Calculated properties

With r²SCAN+rVV10, we obtain for a top Hf atom (originally bonded to already come out onto the surface, 6.3 Å from its site, and has 6 F) carrying 1 CH3CN on F-covered monoclinic HfO2(-111), 18.3 F atoms/nm² (surface: rebuilt, cell area: 1.31 nm²) (remark: the surface has many rebuilt forms, and lower ones may exist; the surface is metastable, as it has a lower form) a Hf Bader charge of 2.86 e, a net Bader charge of all ligands of 0.12 e, a displacement of the Hf atom away from the surface of -0.57 angstrom, a shortest surface bond of the Hf atom of 2.09 angstrom and a number of unbroken bonds between the Hf atom and the surface of 4.
Calculations on a top Hf atom (originally bonded to 6 F) carrying 1 Cl (the surface has 1 F fewer) on HfF4(100) (1.52 nm² cell) with r²SCAN+rVV10 yield a Hf Bader charge of 2.82 e, a displacement of the Hf atom away from the surface of 0.00 angstrom, a shortest surface bond of the Hf atom of 2.00 angstrom and a number of unbroken bonds between the Hf atom and the surface of 5.
With r²SCAN+rVV10, we obtain for a top Hf atom (originally bonded to already come out onto the surface, 6.3 Å from its site, and has 6 F) carrying 2 HCOO (the surface has 2 F fewer) on fluorinated monoclinic HfO2(-111), with 18.3 F per nm² (in a rebuilt form of the surface, 1.31 nm² cell) (remark: the surface has many rebuilt forms, and lower ones may exist; the surface is metastable, as it has a lower form) a Hf Bader charge of 2.85 e, a net Bader charge of all ligands of -1.35 e, a displacement of the Hf atom away from the surface of 0.05 angstrom, a shortest surface bond of the Hf atom of 2.16 angstrom and a number of unbroken bonds between the Hf atom and the surface of 2.